Simulation summary

rock salt TiN, migration of the As(N)–Va(N) pair / r2SCAN / migration barrier for 3D diffusion: 3.55 eV / energy of the highest-lying transition state in which the impurity atom moves: 3.29 eV
zinc blende ZnS, He hopping between interstitial positions, neutral charge state / r2SCAN (remark: this method missed its lab check) / activation energy for 3D migration: 0.71 eV
C [Fd-3m], H migration by the interstitial mechanism, diamond-cubic, charge -1 / r2SCAN / migration barrier for 3D diffusion: 2.48 eV
BeO, Ga migration by the vacancy mechanism, wurtzite, on Be's site, paired with a vacancy of Be, charge -1 / RPA+ on HSE06's orbitals (remark: this method missed its lab check) / activation energy for migration in the (0 0 1) plane: 1.87 eV
zinc blende BAs, Cu hopping between interstitial positions, 1+ charge state / r2SCAN (remark: this method missed its lab check) / activation energy for 3D migration: 1.16 eV
TiO2 [P42/mnm], Cl migration by the vacancy mechanism, rutile, on O's site, paired with a vacancy of O, charge +3 / r2SCAN / migration barrier for 3D diffusion: 1.75 eV / energy of the highest-lying transition state in which the impurity atom moves: 0.51 eV
hexagonal La2O3, migration of the B(La)–Va(La) pair, 3- charge state / r2SCAN / (0 0 1) in-plane migration barrier: 1.46 eV / energy of the highest-lying transition state in which the impurity atom moves: 1.37 eV / activation barrier for 3D migration (upper bound): 2.62 eV
monoclinic Ba3AuSi2 [P21/c, no. 14], Ba diffusion via vacancies, path: the easiest / r2SCAN on a learned potential's paths / activation barrier for hopping: 0.48 eV
Cu6Sn5 [C2/c], Cu migration by the interstitial mechanism, path: the easiest / r2SCAN on a learned potential's paths / activation barrier for hopping: 1.20 eV
4H-SiC, migration of the Ga(Si)–Va(Si) pair, 2- charge state, unpaired electrons: 3 / RPA+ on HSE06's orbitals (remark: The lowest form has the vacancy as far from the guest as the definition allows, so they may repel, and be kept together only by the definition; At the lowest form or the saddle a carrier is only weakly bound, and spreads over much of the supercell; If the spin changes on the way, to 1 unpaired electrons, the barrier in r2SCAN could be as low as 3.64 eV; If the spin changes on the way, to 1 unpaired electrons, the barrier in HSE06 could be as low as 3.52 eV; The program warned of lost_moment; this method missed its lab check) / activation energy for migration in the (0 0 1) plane: 3.85 eV
zinc blende BN, Fe hopping between interstitial positions, 2+ charge state / r2SCAN (remark: At the highest saddle the closed shell isn't the lowest electronic state; this method missed its lab check) / activation energy for 3D migration: 3.58 eV
bixbyite Y2O3, B hopping between interstitial positions, 3+ charge state / r2SCAN (remark: this method missed its lab check) / activation energy for 3D migration: 2.25 eV
monoclinic HfO2, Mo hopping between interstitial positions, 2+ charge state, unpaired electrons: 2 / r2SCAN / migration energy along [1 0 1]: 2.84 eV / activation barrier for 3D migration (upper bound): 2.98 eV
wurtzite AlN, Sn hopping between interstitial positions, neutral charge state / HSE06 (remark: r2SCAN's barrier changed by +0.33 eV from the smaller supercell to the larger, so it may not be converged in the cell's size) / (0 0 1) in-plane migration barrier: 1.29 eV
monoclinic Sn3GeO5 [P21, no. 4], Sn hopping between interstitial positions, ion charge: 2, path: the easiest / HSE06 on a learned potential's paths / activation barrier for hopping: 0.29 eV
β-Ga2O3, H hopping between interstitial positions, 1+ charge state / HSE06 (remark: this method missed its lab check) / migration energy along the [0 1 0] direction: 0.37 eV
rutile GeO2, O diffusion via vacancies, 2+ charge state / RPA+ on HSE06's orbitals (remark: not checked against measurements) / activation energy for one hop over the second-shortest distance (2.68 Å): 1.72 eV
ordered zinc blende InGaAs2, Ag hopping between interstitial positions, 1+ charge state / r2SCAN / activation energy for 3D migration: 0.32 eV
AlAs [F-43m], Ca migration by the vacancy mechanism, zinc-blende, on Al's site, paired with a vacancy of Al, charge -4 / r2SCAN (remark: The guest and the vacancy have formal charges of one sign, so they may repel, and be kept together only by the definition; In r2SCAN a form with the empty site further from the guest, or the host further rearranged, lies up to 0.1 eV below the lowest compact form; The r2SCAN search in 216 sites also met a path whose top is at only about 1.5 eV) / migration barrier for 3D diffusion: 1.88 eV
wurtzite GaN, Si hopping between interstitial positions, 2+ charge state / RPA+ on r2SCAN's orbitals (remark: In r2SCAN a form with the displaced host atom further from the guest, or the host further rearranged, lies up to 0.3 eV below the lowest compact form; this method missed its lab check) / activation energy for migration in the (0 0 1) plane: 1.11 eV
wurtzite ZnO, As hopping between interstitial positions, 3+ charge state / RPA+ on r2SCAN's orbitals (remark: In r2SCAN a form with the displaced host atom further from the guest, or the host further rearranged, lies up to 0.4 eV below the lowest compact form; this method missed its lab check) / activation energy for migration in the (0 0 1) plane: 0.97 eV
corundum Al2O3, Ta hopping between interstitial positions, 2+ charge state, unpaired electrons: 1 / RPA+ on r2SCAN's orbitals (remark: this method missed its lab check) / migration energy along the [0 0 1] direction: 2.99 eV
fcc Ni, migration of the Cu(Ni)–Va(Ni) pair / r2SCAN / migration barrier for 3D diffusion: 1.23 eV / energy of the highest-lying transition state in which the impurity atom moves: 0.97 eV / Ea for diffusion: 2.73 eV / single-vacancy formation energy: 1.52 eV / E_bind of the vacancy-impurity complex (attractive if > 0): 0.02 eV; vs lab value: Ni (Fm-3m): activation energy of diffusion = 2.6669 eV (for Cu)
zinc blende GaAs, Br hopping between interstitial positions, 1- charge state / r2SCAN / migration barrier for 3D diffusion: 0.82 eV
bulk 2H-MoS2, Ru hopping between interstitial positions, neutral charge state / r2SCAN (remark: At the highest saddle the closed shell isn't the lowest electronic state; If the spin changes on the way, to 2 unpaired electrons, the barrier in r2SCAN could be as low as 0.87 eV; If the spin changes on the way, to 2 unpaired electrons, the barrier in HSE06 could be as low as 0.78 eV) / (0 0 1) in-plane migration barrier: 1.23 eV
ZnTe [F-43m], Ga migration by the vacancy mechanism, zinc-blende, on Zn's site, paired with a vacancy of Zn, charge -1 / HSE06 / migration barrier for 3D diffusion: 1.68 eV / energy of the highest-lying transition state in which the impurity atom moves: 1.68 eV
zinc blende GaSb, Sn hopping between interstitial positions, 2+ charge state / r2SCAN / activation energy for 3D migration: 1.44 eV
zinc blende CdTe, migration of the Al(Cd)–Va(Cd) pair, 1- charge state / HSE06 (remark: this method missed its lab check) / activation energy for 3D migration: 1.77 eV
α-quartz SiO2, Fe hopping between interstitial positions, 2+ charge state, unpaired electrons: 4 / RPA+ on r2SCAN's orbitals (remark: this method missed its lab check) / migration energy along the [0 0 1] direction: 0.11 eV
rutile SnO2, vanadium hopping between interstitial positions, 4+ charge state, unpaired electrons: 1 / RPA+ on r2SCAN's orbitals (remark: this method missed its lab check) / migration energy along the [0 0 1] direction: 0.69 eV
CaSc2O4 [Pnma], O migration by the vacancy mechanism, charge: -2, path: the easiest / r2SCAN on a learned potential's paths / activation barrier for hopping: 0.76 eV
zinc blende GaP, K hopping between interstitial positions, 1+ charge state / HSE06 / migration barrier for 3D diffusion: 1.20 eV